DFT results

Ba₂BeTe₃ (Pnma, No. 62) | Meep, on r²SCAN with the gap of HSE06 | efficiency of one zone of a flat lens at a wavelength of 532 nm: 73 %
Bi2MgTiO6 (R3), gap: HSE06, wavelength: 532, pitch: 239, height: 266 | Meep, on r²SCAN with the gap of HSE06 | efficiency of one zone of a flat lens at a wavelength of 532 nm: 53 %